[PET-OMat-S (machine-learned potential)] tetragonal Co2PtPd (space group P4/nmm, No. 129): elastic constant C44 = 110.3 GPa, Poisson's ratio (Hill) = 0.274, longitudinal sound velocity vl (polycrystalline) = 4.691 km/s, aggregate shear-wave velocity VS = 2.617 km/s, elastic-constant Debye temperature TD = 366.0 K
[HSEsol] tetragonal SrAu4Sb4 (space group I4/m, No. 87): density of states N(E) averaged over approximately EF ± 0.2 eV = 0.203 states/eV per atom
[MACE-MPA-0 (machine-learned potential)] tetragonal MnCu5P (space group P4/mmm, No. 123): atomic volume = 13.2 Å3/atom
[SOGGA] CaAg6Ge2 (space group P4/mmm), +1% biaxial strain in the (001) plane: atomic volume = 18.4 Å3/atom
[r²SCAN] monoclinic Mg4HgS4Te (space group Cm, No. 8): calculated density = 3.689 g cm⁻³, average nearest-neighbor distance = 2.497 Å, a-axis lattice constant = 13.71 Å, unit-cell parameter b = 4.160 Å, unit-cell parameter c = 10.13 Å, angle β between the conventional lattice vectors a and c = 120.4 degrees
[HISS+SOC] monoclinic C3H9ClSi (space group P2_1/m, No. 11), P = 4 GPa: electron effective mass = 1.07 m0
[GLLB-SC] FeGa3 (space group P42/mnm), +6.75% shear strain between [100] and [001]: hole eff. mass (directional harmonic avg.) = 0.645 m0
[r²SCAN] rhombohedral CaSb2RuO6 (space group R3, No. 146), uniaxial [0001] strain of -3%: magnetization M = 0.20 μ_B/atom